Relaxed structures from a DFT study of interstitial F at the 1/2⟨110⟩ edge dislocation in Ag (Fm-3m)

They can include metastable forms and reference structures, such as a clean host or a free molecule. Learned potentials proposed many of the starting structures, and made any amorphous part.

The defect in the dipole's cell (Ag744F), relaxed in PBEsol with the first 496 atoms held:
745
Lattice="44.7243 0 0 0.0742 28.0606 2.4825 0 0 9.93" pbc="T T T"
Ag 2.851 1.278 0.74
Ag 17.828 1.309 0.727
Ag 5.831 1.37 0.713
Ag 8.823 1.406 0.7
Ag 11.834 1.407 0.698
Ag 14.84 1.382 0.706
Ag 21.371 8.113 0.733
Ag 23.794 1.052 0.793
Ag 20.813 1.187 0.76
Ag 2.205 8.219 0.763
Ag 18.615 8.267 0.823
Ag 4.942 8.344 0.886
Ag 15.89 8.344 0.969
Ag 7.666 8.354 1.034
Ag 10.408 8.318 1.119
Ag 13.159 8.323 1.093
Ag 7.291 3.689 1.427
Ag 10.323 3.689 1.405
Ag 13.361 3.683 1.412
Ag 16.388 3.652 1.448
Ag 22.384 3.413 1.539
Ag 1.283 3.509 1.516
Ag 19.396 3.549 1.497
Ag 4.277 3.631 1.471
Ag 28.517 10.221 1.529
Ag 31.339 10.193 1.513
Ag 34.165 10.188 1.512
Ag 36.99 10.206 1.524
Ag 39.812 10.262 1.542
Ag 25.353 3.294 1.567
Ag 25.702 10.288 1.553
Ag 22.903 10.407 1.585
Ag 42.62 10.367 1.566
Ag 0.684 10.513 1.605
Ag 20.121 10.562 1.635
Ag 3.462 10.659 1.667
Ag 6.243 10.733 1.748
Ag 17.342 10.686 1.708
Ag 23.053 17.515 1.652
Ag 3.353 17.748 1.724
Ag 20.268 17.665 1.696
Ag 6.171 17.817 1.743
Ag 14.646 17.824 1.748
Ag 17.464 17.769 1.726
Ag 9.02 10.729 1.817
Ag 11.79 10.718 1.832
Ag 14.562 10.723 1.789
Ag 8.997 17.844 1.758
Ag 11.822 17.844 1.761
Ag 8.808 5.973 2.09
Ag 11.844 5.965 2.076
Ag 14.892 5.957 2.115
Ag 17.975 5.896 2.209
Ag 5.738 5.956 2.161
Ag 41.464 5.625 2.344
Ag 23.972 5.651 2.331
Ag 44.409 5.737 2.311
Ag 21.005 5.773 2.288
Ag 2.676 5.865 2.253
Ag 29.819 5.511 2.363
Ag 26.904 5.562 2.354
Ag 27.154 12.611 2.386
Ag 29.958 12.569 2.353
Ag 24.356 12.707 2.422
Ag 41.173 12.672 2.41
Ag 43.964 12.809 2.443
Ag 7.437 27.154 2.445
Ag 10.408 27.176 2.444
Ag 13.383 27.163 2.445
Ag 21.567 12.853 2.458
Ag 2.026 12.96 2.481
Ag 18.78 12.996 2.5
Ag 4.818 13.067 2.527
Ag 24.57 19.807 2.48
Ag 22.306 26.885 2.501
Ag 19.326 27.015 2.471
Ag 4.472 27.089 2.455
Ag 16.354 27.112 2.452
Ag 7.614 13.105 2.576
Ag 10.404 13.104 2.605
Ag 13.193 13.098 2.594
Ag 15.985 13.076 2.55
Ag 21.801 19.961 2.551
Ag 4.688 20.14 2.578
Ag 18.983 20.08 2.573
Ag 7.549 20.188 2.581
Ag 10.413 20.203 2.584
Ag 13.275 20.193 2.583
Ag 16.134 20.155 2.579
Ag 1.36 1.215 3.238
Ag 4.34 1.331 3.207
Ag 19.32 1.252 3.226
Ag 7.325 1.394 3.187
Ag 10.328 1.41 3.181
Ag 13.339 1.399 3.183
Ag 16.335 1.353 3.197
Ag 31.307 7.837 3.17
Ag 34.17 7.833 3.171
Ag 25.595 7.933 3.179
Ag 28.447 7.867 3.174
Ag 37.033 7.854 3.174
Ag 39.893 7.911 3.177
Ag 22.768 8.042 3.195
Ag 42.737 8.008 3.181
Ag 0.821 8.142 3.21
Ag 25.787 15.014 3.243
Ag 25.282 0.993 3.289
Ag 22.304 1.118 3.26
Ag 19.987 8.192 3.252
Ag 3.578 8.291 3.299
Ag 22.998 15.146 3.287
Ag 0.601 15.26 3.319
Ag 20.211 15.298 3.324
Ag 17.251 8.322 3.375
Ag 6.304 8.363 3.445
Ag 3.395 15.386 3.351
Ag 17.415 15.407 3.36
Ag 6.198 15.457 3.383
Ag 9.004 15.478 3.409
Ag 11.808 15.476 3.415
Ag 14.612 15.46 3.395
Ag 3.134 22.431 3.405
Ag 20.63 22.358 3.43
Ag 6.052 22.502 3.391
Ag 8.961 22.537 3.387
Ag 11.866 22.54 3.388
Ag 14.774 22.515 3.392
Ag 17.692 22.455 3.404
Ag 14.527 8.338 3.522
Ag 23.609 22.231 3.481
Ag 9.034 8.334 3.572
Ag 11.785 8.315 3.603
Ag 5.781 3.67 3.93
Ag 8.806 3.692 3.894
Ag 11.843 3.686 3.887
Ag 14.876 3.675 3.91
Ag 23.871 3.349 4.037
Ag 44.516 3.442 4.017
Ag 20.892 3.481 4.002
Ag 2.778 3.575 3.977
Ag 17.894 3.609 3.955
Ag 27.108 10.249 4.022
Ag 29.928 10.204 4.002
Ag 32.752 10.188 3.993
Ag 35.578 10.193 3.999
Ag 38.402 10.228 4.015
Ag 24.3 10.341 4.05
Ag 41.218 10.309 4.035
Ag 26.83 3.249 4.058
Ag 44.016 10.436 4.065
Ag 21.511 10.482 4.09
Ag 2.073 10.59 4.115
Ag 24.442 17.438 4.104
Ag 18.733 10.634 4.151
Ag 4.852 10.708 4.189
Ag 15.952 10.715 4.233
Ag 21.663 17.594 4.159
Ag 1.949 17.695 4.195
Ag 18.868 17.723 4.195
Ag 4.76 17.789 4.216
Ag 7.584 17.835 4.234
Ag 10.41 17.846 4.244
Ag 13.234 17.837 4.239
Ag 16.056 17.802 4.22
Ag 22.225 24.591 4.223
Ag 19.252 24.716 4.192
Ag 4.529 24.784 4.176
Ag 7.472 24.844 4.168
Ag 16.298 24.805 4.175
Ag 10.412 24.866 4.168
Ag 13.353 24.854 4.169
Ag 7.633 10.738 4.27
Ag 10.406 10.721 4.314
Ag 13.175 10.72 4.3
Ag 16.433 5.937 4.64
Ag 7.278 5.972 4.6
Ag 10.327 5.968 4.559
Ag 13.363 5.963 4.571
Ag 19.499 5.839 4.736
Ag 4.199 5.92 4.693
Ag 28.363 5.532 4.842
Ag 31.273 5.498 4.847
Ag 25.441 5.602 4.827
Ag 40.001 5.581 4.837
Ag 22.495 5.708 4.795
Ag 42.932 5.678 4.812
Ag 1.173 5.801 4.769
Ag 28.556 12.584 4.85
Ag 25.754 12.651 4.886
Ag 42.57 12.736 4.909
Ag 22.96 12.776 4.922
Ag 0.633 12.886 4.944
Ag 2.988 27.04 4.948
Ag 5.954 27.127 4.931
Ag 14.869 27.143 4.93
Ag 17.839 27.069 4.942
Ag 8.922 27.17 4.926
Ag 11.896 27.174 4.927
Ag 20.174 12.93 4.96
Ag 3.421 13.022 4.986
Ag 17.383 13.045 5.007
Ag 6.216 13.094 5.035
Ag 23.192 19.886 5.006
Ag 20.397 20.026 5.048
Ag 23.798 26.817 5.001
Ag 20.815 26.952 4.968
Ag 9.01 13.107 5.078
Ag 11.798 13.101 5.087
Ag 14.588 13.092 5.058
Ag 3.261 20.101 5.06
Ag 17.561 20.123 5.059
Ag 6.118 20.168 5.062
Ag 8.981 20.199 5.065
Ag 11.844 20.201 5.067
Ag 14.705 20.178 5.064
Ag 20.813 1.187 5.725
Ag 2.851 1.278 5.705
Ag 17.828 1.309 5.692
Ag 5.831 1.37 5.678
Ag 8.823 1.406 5.665
Ag 11.834 1.407 5.663
Ag 14.84 1.382 5.671
Ag 29.877 7.848 5.654
Ag 32.739 7.832 5.652
Ag 35.602 7.84 5.655
Ag 27.019 7.895 5.659
Ag 38.464 7.878 5.658
Ag 24.177 7.982 5.667
Ag 41.318 7.954 5.66
Ag 21.371 8.113 5.698
Ag 44.147 8.07 5.673
Ag 2.206 8.219 5.728
Ag 27.184 14.973 5.7
Ag 24.391 15.073 5.749
Ag 23.794 1.052 5.758
Ag 18.615 8.267 5.788
Ag 21.605 15.224 5.789
Ag 1.997 15.329 5.818
Ag 4.796 15.429 5.849
Ag 18.814 15.36 5.824
Ag 4.942 8.344 5.851
Ag 15.89 8.344 5.934
Ag 16.013 15.44 5.86
Ag 7.601 15.472 5.88
Ag 10.407 15.479 5.898
Ag 13.21 15.471 5.89
Ag 22.113 22.297 5.934
Ag 19.157 22.411 5.897
Ag 4.594 22.471 5.879
Ag 7.507 22.523 5.871
Ag 10.414 22.542 5.87
Ag 13.32 22.531 5.872
Ag 16.231 22.489 5.879
Ag 7.666 8.354 5.999
Ag 10.408 8.318 6.084
Ag 13.159 8.323 6.058
Ag 4.277 3.631 6.436
Ag 7.291 3.689 6.392
Ag 10.324 3.689 6.37
Ag 13.361 3.683 6.378
Ag 16.388 3.652 6.413
Ag 25.353 3.294 6.532
Ag 22.384 3.413 6.504
Ag 1.283 3.509 6.481
Ag 19.396 3.549 6.462
Ag 28.517 10.221 6.494
Ag 31.34 10.193 6.478
Ag 34.165 10.188 6.477
Ag 36.99 10.206 6.489
Ag 25.702 10.289 6.518
Ag 39.812 10.262 6.507
Ag 42.62 10.367 6.531
Ag 22.903 10.407 6.55
Ag 0.684 10.512 6.57
Ag 20.121 10.562 6.6
Ag 3.462 10.659 6.632
Ag 23.053 17.515 6.617
Ag 8.942 24.859 6.65
Ag 6.243 10.733 6.713
Ag 17.343 10.687 6.673
Ag 3.353 17.748 6.689
Ag 20.268 17.665 6.661
Ag 6.171 17.817 6.708
Ag 8.997 17.844 6.723
Ag 11.822 17.844 6.725
Ag 14.646 17.824 6.713
Ag 17.464 17.769 6.691
Ag 23.719 24.522 6.727
Ag 3.054 24.738 6.667
Ag 20.736 24.657 6.689
Ag 6.001 24.819 6.653
Ag 14.825 24.834 6.654
Ag 17.773 24.765 6.664
Ag 11.883 24.864 6.651
Ag 9.02 10.73 6.781
Ag 11.79 10.718 6.797
Ag 14.563 10.723 6.754
Ag 11.843 5.965 7.041
Ag 5.738 5.956 7.126
Ag 8.807 5.973 7.055
Ag 14.893 5.957 7.08
Ag 2.676 5.865 7.218
Ag 17.974 5.896 7.174
Ag 29.819 5.511 7.328
Ag 26.904 5.562 7.319
Ag 41.464 5.625 7.309
Ag 23.972 5.651 7.296
Ag 44.409 5.737 7.276
Ag 21.005 5.773 7.252
Ag 29.958 12.569 7.318
Ag 27.154 12.611 7.351
Ag 24.356 12.707 7.386
Ag 41.173 12.673 7.375
Ag 43.964 12.809 7.408
Ag 21.567 12.853 7.423
Ag 2.026 12.96 7.446
Ag 24.57 19.807 7.445
Ag 19.326 27.015 7.436
Ag 4.472 27.089 7.42
Ag 16.354 27.112 7.416
Ag 7.437 27.154 7.41
Ag 10.408 27.176 7.409
Ag 13.383 27.163 7.411
Ag 18.78 12.996 7.465
Ag 4.818 13.067 7.492
Ag 7.614 13.105 7.541
Ag 15.985 13.076 7.515
Ag 21.801 19.961 7.516
Ag 4.688 20.14 7.543
Ag 18.983 20.08 7.538
Ag 7.549 20.188 7.546
Ag 10.413 20.203 7.549
Ag 13.275 20.193 7.548
Ag 16.134 20.155 7.544
Ag 22.306 26.885 7.466
Ag 10.404 13.104 7.57
Ag 13.192 13.098 7.559
Ag 10.327 1.41 8.146
Ag 13.339 1.398 8.148
Ag 31.307 7.837 8.135
Ag 34.17 7.833 8.136
Ag 25.595 7.933 8.144
Ag 28.447 7.867 8.139
Ag 37.033 7.854 8.139
Ag 39.893 7.911 8.141
Ag 42.737 8.008 8.146
Ag 22.304 1.118 8.225
Ag 1.36 1.215 8.203
Ag 4.34 1.331 8.172
Ag 19.32 1.252 8.191
Ag 7.325 1.394 8.152
Ag 16.335 1.353 8.162
Ag 22.768 8.043 8.16
Ag 0.821 8.142 8.175
Ag 19.987 8.192 8.217
Ag 25.787 15.014 8.208
Ag 25.282 0.993 8.254
Ag 3.578 8.291 8.264
Ag 17.251 8.322 8.34
Ag 22.998 15.146 8.252
Ag 0.601 15.26 8.284
Ag 20.211 15.298 8.289
Ag 3.395 15.386 8.316
Ag 17.414 15.407 8.325
Ag 6.198 15.457 8.348
Ag 6.304 8.363 8.41
Ag 9.004 15.478 8.374
Ag 11.808 15.476 8.38
Ag 14.612 15.46 8.36
Ag 23.609 22.231 8.445
Ag 3.134 22.43 8.37
Ag 20.63 22.358 8.395
Ag 6.052 22.502 8.356
Ag 8.961 22.537 8.352
Ag 11.866 22.54 8.353
Ag 14.774 22.515 8.357
Ag 17.692 22.455 8.369
Ag 9.034 8.333 8.537
Ag 14.527 8.338 8.487
Ag 11.785 8.315 8.568
Ag 2.778 3.575 8.942
Ag 17.894 3.609 8.92
Ag 5.782 3.67 8.895
Ag 8.805 3.692 8.86
Ag 11.843 3.686 8.852
Ag 14.877 3.675 8.874
Ag 26.83 3.249 9.023
Ag 23.871 3.349 9.002
Ag 44.516 3.442 8.982
Ag 20.893 3.481 8.967
Ag 27.108 10.249 8.987
Ag 29.928 10.204 8.967
Ag 32.752 10.188 8.958
Ag 35.578 10.193 8.964
Ag 38.402 10.228 8.98
Ag 24.3 10.341 9.015
Ag 41.218 10.309 9
Ag 44.016 10.436 9.03
Ag 21.51 10.483 9.055
Ag 2.073 10.59 9.08
Ag 18.732 10.634 9.116
Ag 24.442 17.438 9.068
Ag 21.663 17.594 9.123
Ag 4.529 24.783 9.141
Ag 7.472 24.844 9.133
Ag 16.298 24.805 9.14
Ag 10.413 24.866 9.133
Ag 13.353 24.854 9.134
Ag 4.852 10.708 9.154
Ag 7.633 10.737 9.235
Ag 15.952 10.715 9.198
Ag 1.949 17.695 9.159
Ag 18.868 17.723 9.159
Ag 4.761 17.789 9.18
Ag 7.584 17.835 9.198
Ag 10.41 17.847 9.208
Ag 13.234 17.837 9.203
Ag 16.056 17.802 9.184
Ag 22.225 24.591 9.188
Ag 19.252 24.716 9.157
Ag 10.405 10.721 9.279
Ag 13.175 10.721 9.265
Ag 10.328 5.968 9.524
Ag 13.363 5.963 9.535
Ag 16.434 5.937 9.606
Ag 7.278 5.973 9.566
Ag 1.173 5.801 9.734
Ag 19.5 5.839 9.701
Ag 4.199 5.92 9.658
Ag 28.363 5.532 9.807
Ag 31.273 5.498 9.812
Ag 25.441 5.602 9.792
Ag 40.001 5.581 9.802
Ag 22.495 5.708 9.76
Ag 42.932 5.678 9.777
Ag 28.556 12.584 9.816
Ag 25.754 12.651 9.851
Ag 42.57 12.736 9.874
Ag 22.961 12.776 9.887
Ag 0.633 12.886 9.909
Ag 20.174 12.93 9.925
Ag 2.988 27.04 9.912
Ag 20.815 26.952 9.932
Ag 5.954 27.127 9.895
Ag 14.869 27.143 9.894
Ag 17.839 27.069 9.906
Ag 8.921 27.17 9.89
Ag 11.896 27.174 9.892
Ag 3.421 13.022 9.951
Ag 17.383 13.045 9.972
Ag 6.216 13.094 10
Ag 9.01 13.106 10.043
Ag 14.588 13.092 10.023
Ag 23.192 19.886 9.97
Ag 20.397 20.026 10.012
Ag 3.261 20.101 10.024
Ag 17.561 20.123 10.023
Ag 6.118 20.168 10.026
Ag 8.981 20.199 10.029
Ag 11.844 20.201 10.031
Ag 14.705 20.178 10.028
Ag 23.798 26.817 9.965
Ag 11.798 13.101 10.052
Ag 29.877 7.848 10.619
Ag 32.739 7.832 10.617
Ag 35.602 7.84 10.62
Ag 27.019 7.895 10.624
Ag 38.464 7.878 10.623
Ag 24.177 7.982 10.632
Ag 41.318 7.954 10.625
Ag 44.147 8.07 10.638
Ag 27.184 14.973 10.664
Ag 24.391 15.073 10.713
Ag 21.605 15.224 10.753
Ag 1.997 15.329 10.782
Ag 4.796 15.429 10.813
Ag 16.014 15.439 10.824
Ag 18.814 15.36 10.788
Ag 7.601 15.472 10.844
Ag 4.595 22.471 10.843
Ag 7.507 22.523 10.835
Ag 10.414 22.542 10.834
Ag 13.32 22.531 10.836
Ag 16.231 22.489 10.843
Ag 10.406 15.479 10.862
Ag 13.21 15.471 10.854
Ag 22.113 22.297 10.898
Ag 19.158 22.411 10.861
Ag 3.054 24.739 11.631
Ag 6.002 24.819 11.617
Ag 14.825 24.834 11.618
Ag 17.773 24.765 11.628
Ag 8.943 24.859 11.614
Ag 11.883 24.864 11.615
Ag 23.719 24.522 11.691
Ag 20.736 24.657 11.653
Ag 32.726 0.839 0.803
Ag 26.77 0.949 0.815
Ag 29.746 0.878 0.813
Ag 35.688 0.852 0.804
Ag 38.651 0.931 0.789
Ag 41.626 1.04 0.783
Ag 44.6 1.159 0.768
Ag 43.031 3.386 1.545
Ag 36.92 17.259 1.534
Ag 28.309 3.215 1.576
Ag 31.255 3.169 1.575
Ag 34.19 3.16 1.576
Ag 37.123 3.199 1.571
Ag 40.068 3.277 1.561
Ag 25.826 17.372 1.589
Ag 39.698 17.364 1.605
Ag 42.477 17.491 1.66
Ag 0.545 17.628 1.698
Ag 32.734 19.704 2.201
Ag 32.761 12.546 2.345
Ag 35.439 19.566 2.261
Ag 30.001 19.677 2.26
Ag 32.727 5.489 2.364
Ag 35.629 5.501 2.363
Ag 38.539 5.548 2.358
Ag 35.568 12.547 2.359
Ag 38.375 12.585 2.385
Ag 27.288 19.696 2.37
Ag 38.185 19.685 2.391
Ag 40.948 19.797 2.495
Ag 43.743 19.923 2.543
Ag 31.279 26.619 2.548
Ag 34.314 26.592 2.515
Ag 37.305 26.645 2.505
Ag 25.285 26.76 2.537
Ag 40.299 26.754 2.501
Ag 43.273 26.871 2.495
Ag 1.513 26.989 2.477
Ag 1.842 20.044 2.567
Ag 28.268 26.675 2.558
Ag 36.396 21.928 3.144
Ag 28.579 14.945 3.196
Ag 31.368 14.921 3.167
Ag 34.157 14.906 3.171
Ag 36.954 14.916 3.207
Ag 39.751 14.99 3.246
Ag 34.214 0.841 3.284
Ag 28.257 0.911 3.297
Ag 31.234 0.861 3.291
Ag 37.164 0.889 3.276
Ag 40.139 0.987 3.271
Ag 43.113 1.099 3.259
Ag 42.537 15.116 3.286
Ag 39.201 22.103 3.389
Ag 42.081 22.208 3.403
Ag 0.248 22.323 3.405
Ag 26.627 22.121 3.571
Ag 32.705 22.049 3.709
Ag 29.668 22.069 3.664
Ag 32.754 17.296 3.946
Ag 38.594 3.235 4.05
Ag 41.548 3.329 4.037
Ag 27.215 17.329 4.036
Ag 29.988 17.3 3.975
Ag 35.524 17.259 3.989
Ag 38.313 17.302 4.049
Ag 29.783 3.189 4.058
Ag 32.724 3.162 4.058
Ag 35.656 3.177 4.057
Ag 41.087 17.426 4.117
Ag 43.872 17.559 4.163
Ag 34.238 24.358 4.237
Ag 37.49 24.374 4.2
Ag 40.431 24.47 4.221
Ag 43.377 24.578 4.209
Ag 1.591 24.691 4.193
Ag 31.237 24.341 4.336
Ag 28.209 24.379 4.32
Ag 25.21 24.463 4.27
Ag 31.377 19.704 4.703
Ag 34.107 19.688 4.71
Ag 34.178 5.491 4.847
Ag 37.083 5.52 4.844
Ag 34.165 12.544 4.832
Ag 31.359 12.553 4.828
Ag 36.833 19.616 4.814
Ag 28.648 19.681 4.791
Ag 36.972 12.561 4.854
Ag 39.776 12.626 4.88
Ag 25.931 19.739 4.912
Ag 39.568 19.738 4.939
Ag 42.343 19.861 5.006
Ag 0.427 19.986 5.04
Ag 29.772 26.645 5.037
Ag 32.785 26.617 5.03
Ag 35.816 26.576 5.003
Ag 26.778 26.711 5.032
Ag 38.812 26.71 4.993
Ag 41.79 26.816 4.984
Ag 44.755 26.931 4.97
F 35.681 22.623 5.177
Ag 32.763 14.913 5.644
Ag 41.627 1.041 5.749
Ag 44.602 1.16 5.734
Ag 29.973 14.926 5.658
Ag 35.556 14.906 5.67
Ag 38.353 14.948 5.709
Ag 41.145 15.048 5.749
Ag 29.738 0.89 5.781
Ag 32.721 0.851 5.772
Ag 35.689 0.863 5.767
Ag 38.653 0.933 5.756
Ag 26.767 0.951 5.779
Ag 43.93 15.187 5.786
Ag 37.832 21.985 5.922
Ag 40.642 22.16 5.893
Ag 43.525 22.268 5.889
Ag 1.695 22.377 5.886
Ag 25.112 22.169 6.003
Ag 28.155 22.088 6.108
Ag 31.138 22.068 6.179
Ag 31.365 17.28 6.434
Ag 34.139 17.273 6.441
Ag 33.941 21.944 6.397
Ag 28.306 3.219 6.543
Ag 31.254 3.172 6.542
Ag 34.19 3.164 6.543
Ag 37.124 3.201 6.538
Ag 40.069 3.277 6.526
Ag 43.032 3.386 6.511
Ag 28.598 17.303 6.484
Ag 36.916 17.273 6.503
Ag 25.826 17.372 6.554
Ag 39.7 17.356 6.568
Ag 42.479 17.491 6.624
Ag 0.545 17.628 6.663
Ag 38.915 24.419 6.702
Ag 41.904 24.528 6.701
Ag 0.125 24.636 6.685
Ag 26.703 24.413 6.778
Ag 29.703 24.371 6.82
Ag 32.726 24.365 6.826
Ag 35.837 24.367 6.853
Ag 32.713 19.63 7.201
Ag 29.994 19.679 7.222
Ag 35.468 19.651 7.227
Ag 32.727 5.49 7.33
Ag 35.63 5.501 7.329
Ag 38.54 5.548 7.323
Ag 32.762 12.547 7.309
Ag 35.568 12.549 7.324
Ag 38.375 12.587 7.348
Ag 27.285 19.695 7.334
Ag 38.192 19.651 7.38
Ag 1.514 26.989 7.443
Ag 40.952 19.795 7.46
Ag 43.743 19.925 7.509
Ag 1.842 20.044 7.532
Ag 31.259 26.644 7.525
Ag 34.287 26.614 7.503
Ag 28.265 26.68 7.523
Ag 37.315 26.658 7.476
Ag 25.285 26.76 7.501
Ag 40.302 26.758 7.471
Ag 43.276 26.875 7.462
Ag 31.367 14.914 8.131
Ag 34.158 14.908 8.136
Ag 34.209 0.839 8.249
Ag 37.169 0.885 8.243
Ag 40.138 0.982 8.234
Ag 43.112 1.097 8.224
Ag 28.577 14.943 8.16
Ag 36.954 14.92 8.171
Ag 39.751 14.988 8.212
Ag 28.253 0.914 8.265
Ag 31.234 0.858 8.257
Ag 42.537 15.115 8.251
Ag 39.138 22.098 8.366
Ag 42.07 22.209 8.372
Ag 0.246 22.324 8.37
Ag 26.63 22.12 8.537
Ag 35.85 22.038 8.606
Ag 29.673 22.068 8.642
Ag 32.657 22.042 8.778
Ag 29.984 17.292 8.937
Ag 32.751 17.28 8.918
Ag 29.783 3.189 9.025
Ag 32.723 3.16 9.024
Ag 35.656 3.171 9.022
Ag 38.594 3.234 9.014
Ag 41.548 3.328 9.002
Ag 27.213 17.328 9.001
Ag 35.523 17.268 8.953
Ag 38.311 17.298 9.022
Ag 41.088 17.423 9.08
Ag 43.872 17.56 9.128
Ag 37.414 24.343 9.181
Ag 25.208 24.462 9.235
Ag 40.413 24.461 9.178
Ag 43.375 24.577 9.174
Ag 1.591 24.691 9.159
Ag 34.291 24.294 9.276
Ag 28.202 24.38 9.285
Ag 31.211 24.357 9.312
Ag 31.355 19.675 9.679
Ag 34.105 19.692 9.661
Ag 34.178 5.489 9.811
Ag 37.083 5.519 9.808
Ag 31.358 12.549 9.793
Ag 34.164 12.542 9.795
Ag 36.972 12.56 9.817
Ag 39.777 12.623 9.844
Ag 36.823 19.627 9.779
Ag 28.639 19.678 9.756
Ag 25.928 19.739 9.878
Ag 39.568 19.733 9.899
Ag 41.787 26.81 9.947
Ag 44.755 26.929 9.935
Ag 42.343 19.86 9.972
Ag 0.427 19.986 10.004
Ag 32.788 26.605 9.988
Ag 35.809 26.603 9.956
Ag 26.775 26.712 9.998
Ag 29.76 26.653 10.009
Ag 38.803 26.695 9.952
Ag 29.973 14.928 10.625
Ag 32.759 14.903 10.609
Ag 35.555 14.899 10.632
Ag 38.355 14.941 10.675
Ag 41.144 15.051 10.715
Ag 43.929 15.187 10.751
Ag 37.726 22.05 10.753
Ag 40.626 22.15 10.841
Ag 43.524 22.266 10.853
Ag 1.696 22.377 10.851
Ag 25.11 22.17 10.967
Ag 28.155 22.087 11.073
Ag 34.288 22.032 11.17
Ag 31.187 22.053 11.169
Ag 28.6 17.304 11.45
Ag 31.367 17.292 11.405
Ag 34.127 17.254 11.398
Ag 0.121 24.634 11.649
Ag 35.894 24.305 11.679
Ag 26.704 24.412 11.744
Ag 38.927 24.404 11.654
Ag 41.898 24.519 11.659
Ag 32.764 24.315 11.753
Ag 29.711 24.36 11.785
